First-principles data

| Compound | Space group | Functional | Remark | Formation energy per atom [eV/atom] |
|---|---|---|---|---|
| GeSi$_{2}$N$_{4}$ | Pm | DFT (LDA) | doubtful: it includes the strain energy of another functional's geometry | -1.0 |